TM gives a neutral bismuth antisite on the arsenic site in AsBiSb$_{2}$Sc$_{4}$ (P2/m) (32-atom cell) a density of states within about 0.4 eV of the Fermi level of 0.213 states/eV per atom. HSE gives the (110) facet of CrN$_{2}$Nb$_{2}$Ru (P4mm) (4.3 Å film) a density of states within about 0.2 eV of the Fermi level of 0.426 states/eV per atom. GGA-PBEsol gives ordered CdS$_{0.2}$Te$_{0.2}$Se$_{0.6}$ (Cm) a volume of 22.6 Å³ per atom. As measured, MnAl (τ, P4/mmm) has an ordered moment of 1.94 μB (for Mn). HSE predicts that manganese aluminum (Pm$\bar{3}$m) has a density of states within about 0.4 eV of the Fermi level of 0.331 states/eV per atom, a spin polarisation near the Fermi level of -55.68 % and a largest spin moment on one atom of 3.915 μB. GGA-PBEsol predicts that gallium-site germanium (6-fold site) in Al$_{2}$Ga$_{3}$InSb$_{6}$ (P2) (1 in 12) has a substitution energy of 0.35 eV. r²SCAN+rVV10 gives a neutral titanium vacancy in CoTi (Pnma) (32-atom cell) a density of states within about 0.4 eV of the Fermi level of 0.852 states/eV per atom. LDA gives the (11-20) surface of RbScTe2 (R-3m) (8.5 Å film) (remark: doubtful: it includes the strain energy of another functional's geometry) a surface energy of 0.46 J/m². GGA-PBEsol gives MgVRu2 (P4/mmm) an elastic constant C13 of 119.2 GPa, an elastic constant C33 of 223.4 GPa, an elastic constant C44 of 77.91 GPa, a Poisson's ratio (Hill average) of 0.295, a longitudinal speed of sound in a polycrystal of 5.940 km/s and a transverse speed of sound in a polycrystal of 3.201 km/s.